DFT results

rev-vdW-DF2//r²SCAN+rVV10 predicts that the reaction Ru(dmbd)(CO)3 → RuC9H10O3(NH2)* (in which the surface's Si-N bond parts, with what it took from the surface in brackets; Ru(dmbd)(CO)3 = tricarbonyl(2,3-dimethylbutadiene)ruthenium) at a full inhibitor layer of acetic acid (bound by AcOH + NH2* → C2H3O2* + NH3; 4.3 per nm²), less one molecule per cell, on a-Si3N4 surface bearing 4.3 NH2 groups and 4.3 NH groups per nm² (1.16 nm² periodic slab model) (remark: not checked against measurements; its edge-sharing tetrahedra may be unusually reactive; one patch of a glass that a learned potential made; the slab has a lower form) has a ΔE_rxn (separated reactants → adsorbed products) of -0.41 eV. r²SCAN+rVV10 predicts that the etch step *RuO + *F → RuOF(g) (the Ru is an adatom, and takes F from the terrace) on Ru(0001) with 4.0 F per nm² on its terrace (1.01 nm² cell) (remark: not checked against measurements; the open-shell product is less sure) has a ΔE_rxn including desorption of the products of 4.63 eV. r²SCAN+rVV10//rev-vdW-DF2 predicts that the reaction NH3* + Cl* → NH2* + HCl* on Al-terminated γ-TiAl(110) (remark: not checked against measurements; the slab's lower magnetic state isn't used) has a ΔEr (each adsorbed species calculated separately) of 1.04 eV. rev-vdW-DF2 predicts that the reaction Co(Me-amd)* + H* → Co* + HMe-amd* on Co(0001) (HMe-amd: N,N'-dimethylacetamidine, Me-amd: N,N'-dimethylacetamidinate) (remark: this method puts whole depositions too far uphill) has a ΔEr (each adsorbed species calculated separately) of 0.42 eV. optB88-vdW//rev-vdW-DF2 gives the reaction CH3O* → HCHO* + H* on Si-terminated C54-TiSi2(111) (remark: not checked against measurements) a ΔEr (each adsorbed species calculated separately) of 0.44 eV. rev-vdW-DF2 gives the splitting of surface-bound Ta(NH3)Cl2 into surface-bound TaCl2 and NH3 on the nitrogen-terminated (10-11) face of the epsilon phase of TaN (remark: this method puts whole depositions too far uphill) a ΔEr (each adsorbed species calculated separately) of -0.47 eV. RPBE//rev-vdW-DF2 gives W(CH3)* → W* + CH3* on the W(110) surface (remark: this method puts whole depositions too far uphill) a ΔEr (each adsorbed species calculated separately) of -0.01 eV. RPBE//rev-vdW-DF2 predicts that C2H5* → C2H4* + H* on the Si-terminated Mo3Si(110) surface (remark: not checked against measurements) has a ΔEr (each adsorbed species calculated separately) of 0.97 eV. rev-vdW-DF2//r²SCAN+rVV10 predicts that the reaction O-Hf(NEtMe)3* + O3 → O-Hf(NEtMe)2(NMeCHMe-OOOH)* (oxidant's insertion; following O-H* + Hf(NEtMe)4 → O-Hf(NEtMe)3* + HNEtMe; the grafted Hf is bonded to two O of the surface) on hydroxylated monoclinic HfO2(-111) with 2.3×10¹⁴ cm⁻² terminal and 2.3×10¹⁴ cm⁻² bridging OH groups (1.31 nm² simulation cell) (remark: not checked against measurements) has an energy of reaction, from isolated reactants to product of -2.43 eV and an energy of reaction from isolated reactants to product, at the best site identified of -2.71 eV. rev-vdW-DF2 gives splitting of CCCCC* into co-products CCC* and C2* on the (111) face of iridium (remark: not checked against measurements) a ΔEr (each adsorbed species calculated separately) of 0.35 eV. optB88-vdW//rev-vdW-DF2 predicts that the reaction NH3* + Cl* → NH2* + HCl* on Al-terminated θ-CuAl2(001) (remark: not checked against measurements) has a ΔEr (each adsorbed species calculated separately) of 1.09 eV. optB88-vdW//rev-vdW-DF2 predicts that *CHCCCH2CHC → *CHCCCHCHC + *H over Rh(211) (remark: not checked against measurements) has a ΔEr (each adsorbed species calculated separately) of -0.05 eV. rev-vdW-DF2 gives CHOH(ads) → CH(ads) + OH(ads) on Al3Ta(110) with Al termination (remark: not checked against measurements) a ΔEr (each adsorbed species calculated separately) of -1.80 eV. optB88-vdW//r²SCAN+rVV10 gives the reaction Mo(CO)6 → Mo(CO)5* + CO* at a full inhibitor layer of trimethoxy(phenyl)silane (bound by SiPh(OMe)3 → SiC9H13O3* + ½ H2; 1.3 per nm²) on bare Mo(110) (1.54 nm² cell) (remark: not checked against measurements) a ΔE_rxn (separated reactants → adsorbed products) of -3.18 eV. RPBE//r²SCAN+rVV10 gives the reaction F* + H2 → H* + HF on TiN(111) slab with F adatoms filling all the positions that would continue the N sublattice (0.93 nm² periodic slab model) (remark: not checked against measurements; the gaseous product is hardly bound there) a ΔE_rxn (separated reactants → adsorbed products) of 1.91 eV. rev-vdW-DF2 gives scission of surface-bound COH into surface-bound OH and a carbon adatom on the Ni/Si termination of NiSi(111) (remark: not checked against measurements; the surface itself rearranges) a ΔEr (each adsorbed species calculated separately) of -1.45 eV. rev-vdW-DF2 gives the reaction ScCp2Cl* → ScCpCl* + (Cp)* on Al/Sc-terminated Al3Sc(111) (remark: this method puts whole depositions too far uphill) a ΔEr (each adsorbed species calculated separately) of -0.80 eV. rev-vdW-DF2 on r²SCAN+rVV10 geometries gives the reaction Al-O + HF → Al-F + H-O of one molecule with one Al-O bond in amorphous HfAl2O5 network (one bond selected for low ETS, r = 1.85 Å, CN(attacked Al) = 5 O, CN(leaving O) = 3 Al, θ(Al–O–Al) = 95° and 125° relative to the bond) (remark: the same calculation in r2SCAN+rVV10 missed its lab check on reaction energies; a learned potential made the glass; other bonds change too; the search is unsure in glasses with a metal; the molecule falls apart with no barrier; the attacked bond doesn't fully break) a product-state energy with the free molecule plus empty glass as the zero of energy (negative = more stable) of -0.58 eV. optB88-vdW//rev-vdW-DF2 predicts that *CH2C(CH2)NH2 → *CH2C(CH2)NH + *H over Cu(111) (remark: not checked against measurements) has a ΔEr (each adsorbed species calculated separately) of 0.66 eV. optB88-vdW//rev-vdW-DF2 predicts that the reaction CH2C(CH2)NH* → CH2C(CH2)N* + H* on Ni-terminated δ-Ni2Si(100) (axes b < a < c) (remark: not checked against measurements) has a ΔEr (each adsorbed species calculated separately) of 0.20 eV. optB88-vdW//rev-vdW-DF2 gives AlH2F* → AlHF* + H* on the Al-terminated RuAl(100) surface (remark: this method puts whole depositions too far uphill) a ΔEr (each adsorbed species calculated separately) of 0.49 eV. rev-vdW-DF2//r²SCAN+rVV10 gives the reaction O-H* + Hf(NMe2)4 → O-Hf(NMe2)3* + HNMe2 (Hf(NMe2)4 = tetrakis(dimethylamido)hafnium) on disordered RuO2 on Ru(0001) with an OH density of 3.8 nm⁻² (ruthenium native-oxide model) (1.57 nm² periodic slab model) (remark: not checked against measurements; its electronic state is in doubt; one patch of a glass that a learned potential made) a ΔE_rxn (separated reactants → adsorbed products) of -2.98 eV, an E(separated products) − E(separated reactants) of -2.30 eV and a byproduct desorption energy, E_des of 0.68 eV. optB88-vdW//rev-vdW-DF2 predicts that SiH3OC(CH3)(CHC(CH3)(O))* → acac* + SiH3* on the Si-terminated PtSi(011) surface (b < a < c) (acac: acetylacetonate) (remark: not checked against measurements; a lower, chelated state may have been missed) has a ΔEr (each adsorbed species calculated separately) of -0.10 eV. r²SCAN+rVV10 gives the reaction H* + H* → H2(g) (recombinative desorption) at facing atoms of two dimer rows (Si-H and Si-H) on otherwise clean Si(001)-2×1 (2.36 nm² cell) (remark: not checked against measurements; a bare dimer is flat rather than buckled in some state; a state with two lone dangling bonds may have a lower, spin-polarized form; its electronic state is in doubt) a pre-desorption reaction energy (to adsorbed products) of 2.10 eV. RPBE//rev-vdW-DF2 predicts that the surface reaction Al(CH3CH(CH2)CH3)Br(ads) → AlBr(ads) + CH3CH(CH2)CH3(ads) on aluminum-terminated Al3Ti(110) (remark: this method puts whole depositions too far uphill) has a ΔEr (each adsorbed species calculated separately) of 0.38 eV. rev-vdW-DF2 predicts that the reaction SiI* → I* + Si* on Si-terminated NbSi2(10-12) (remark: not checked against measurements; a pose with a barely broken bond is lower) has a ΔEr (each adsorbed species calculated separately) of -0.25 eV. rev-vdW-DF2//r²SCAN+rVV10 gives the reaction [C6H5S]* + MoCl5 → Cl* + [C6H5S]MoCl4 at a full inhibitor layer of benzenethiol (bound by PhSH + OH* → C6H5S* + H2O; 2.7 per nm²) on amorphous Al2O3 with 7.2 OH per nm² (1.11 nm² cell) (remark: not checked against measurements; in the adsorbed product the ligand only bridges to the surface; one patch of a glass that a learned potential made; the slab has a lower form) a ΔE_rxn (separated reactants → adsorbed products) of -1.49 eV. r²SCAN+rVV10//rev-vdW-DF2 gives the reaction SiIN(CH3)2* → SiN(CH3)2* + I* on Si-terminated hexagonal MoSi2(10-11) (remark: not checked against measurements; the surface itself rearranges) a ΔEr (each adsorbed species calculated separately) of -0.57 eV. ωB97M-V//r²SCAN+rVV10 with a CCSD(T) cluster correction gives the reaction O-SiH2(NEt2)* → O-SiH2(NHEt)* + CH2=CH2 (alkene elimination; following O-H* + SiH2(NEt2)2 → O-SiH2(NEt2)* + HNEt2; the grafted Si is bonded to one O of the surface) on α-cristobalite SiO2(101) with 4.9 single silanols per nm² (1.63 nm² cell) (remark: not checked against measurements) an energy change of reaction, final state = separated products of 0.79 eV, a pre-desorption reaction energy (to adsorbed products) of 0.79 eV and an E_des (product) of 0.00 eV. r²SCAN on r²SCAN+rVV10 geometries gives the reaction Si-N + HF → Si-F + H-N of one molecule with one Si-N bond in SiBCN (amorphous, 8 at% H, model formula Si28B24N54C8H10) (one 1.86 Å bond picked for low TS energy and forming Si–N–Si angles of 107° and 119°, with 3 N and 1 C on the attacked Si and 3 Si on the leaving N) (remark: the same calculation in r2SCAN+rVV10 missed its lab check on reaction energies; the glass is a bond-switching model; this glass's gap and easiest reactions may be those of defects; the attacked bond doesn't fully break) a product-state energy with the free molecule plus empty glass as the zero of energy (negative = more stable) of -2.07 eV. RPBE//rev-vdW-DF2 gives the reaction Rh(acac)2* → Rh(acac)* + acac* on Si-terminated MnP-type RhSi(011) (axes b < a < c) (acac: acetylacetonate) (remark: this method puts whole depositions too far uphill) a ΔEr (each adsorbed species calculated separately) of -0.27 eV. rev-vdW-DF2 gives the surface step Ir(PF3)(ads) → Ir(ads) + PF3(ads) on IrAl(110) with mixed Al/Ir termination (remark: this method puts whole depositions too far uphill) a ΔEr (each adsorbed species calculated separately) of 0.05 eV.